Task: estimate the r2SCAN result for ZrNb3Mn6Fe2 (space group P3m1).
Answer: ρ_calc 7.89 g/cm³, energy above the lowest-energy combination of other phases 44 meV per atom, cohesive energy 4.51 eV per atom and Fermi-level density of states 0.71 per eV per atom